Simulation summary

Compound, Case, Method, Remark, Isotropic ¹³C hyperfine coupling a [MHz], Axial ¹³C hyperfine coupling b (A∥ = a + 2b) [MHz]
4H-silicon carbide, "substitutional nickel on the silicon site (Ni_Si), 4H polytype, charge +1, spin 1/2, on the hexagonal site of Si, about Cs symmetry, nucleus: C with 3 Si at 1.90 to 1.91 Å and 1 Ni at 1.93 Å, 1.93 Å from the atom with the most spin", r²SCAN on HSE06 geometries, in a test radical the isotropic part was over 25% off the all-electron value, 0.73, -3.27